{"formula": "gaseous SnCl2I2", "case": "name: dichlorodiiodotin", "xc": "PBE0-D3(BJ)//ωB97X-D3(BJ)", "remark": "not checked against measurements", "vertical ionization energy [eV]": 9.73, "adiabatic ionization energy [eV]": 9.50, "adiabatic electron affinity [eV]": 2.78}
{"formula": "gaseous Mn(CO)2", "case": "name: dicarbonylmanganese", "xc": "PBE0-D3(BJ)//ωB97X-D3(BJ)", "remark": "not checked against measurements", "vertical ionization energy [eV]": 7.00, "vertical electron affinity [eV]": 0.53}
{"formula": "gaseous AlH(OiPr)", "case": "name: hydrido(isopropoxo)aluminium", "xc": "ωB97M-V//ωB97X-D3(BJ)", "remark": "not checked against measurements", "vertical ionization energy [eV]": 7.50, "adiabatic ionization energy [eV]": 6.55, "vertical electron affinity [eV]": 0.85, "adiabatic electron affinity [eV]": 1.25, "anion vertical detachment energy [eV]": 1.57}
{"formula": "gaseous Mg(NH2)(NEtMe)", "case": "name: amido(ethylmethylamido)magnesium", "xc": "PBE0-D3(BJ)//ωB97X-D3(BJ)", "remark": "not checked against measurements", "vertical ionization energy [eV]": 7.25, "adiabatic ionization energy [eV]": 6.98, "adiabatic electron affinity [eV]": 0.35, "anion vertical detachment energy [eV]": 0.97}
{"formula": "gaseous Ni(PH3)", "case": "name: (phosphine)nickel", "xc": "ωB97M-V//ωB97X-D3(BJ)", "remark": "not checked against measurements; unsure, as CCSD(T) disagrees; the double hybrid and the other functionals disagree", "vertical ionization energy [eV]": 6.11}
{"formula": "gaseous Se(SiMe3)Cl", "case": "name: chloro(trimethylsilyl)selenium", "xc": "ωB97M-V//ωB97X-D3(BJ)", "remark": "not checked against measurements", "vertical ionization energy [eV]": 8.64, "adiabatic ionization energy [eV]": 8.33, "vertical electron affinity [eV]": 0.25, "adiabatic electron affinity [eV]": 1.76, "anion vertical detachment energy [eV]": 3.26}
{"formula": "gaseous MgCl(OSiMe3)", "case": "name: chloro(trimethylsiloxo)magnesium", "xc": "PBE0-D3(BJ)//ωB97X-D3(BJ)", "remark": "not checked against measurements", "vertical ionization energy [eV]": 9.48, "adiabatic ionization energy [eV]": 8.80, "vertical electron affinity [eV]": 0.43, "adiabatic electron affinity [eV]": 0.98, "anion vertical detachment energy [eV]": 1.89}
{"formula": "gaseous TiClBr", "case": "name: bromochlorotitanium", "xc": "CCSD(T)//ωB97X-D3(BJ)", "vertical ionization energy [eV]": 8.40}